NiZrF6 (space group Fm-3m), +1.5% biaxial strain in the (001) plane by PBEsol -> min. optical phonon freq. at Γ (imag. as negative) 43.32 1/cm
VFe3 (space group Pm-3m) by SevenNet-0 (machine-learned potential) -> min. optical phonon freq. at Γ (imag. as negative) 89.30 1/cm